First-principles data

## Cr2MnAl [P4mm]
HSE06 results
calculated band gap: 0.0 eV

## CaSc4Al5 [P4/mmm]
r²SCAN results
calculated band gap: 0.0 eV